First-principles data

Compound; Space group; Theory; Bulk modulus [GPa]
Nb3Au; #123; DFT (r2SCAN); 183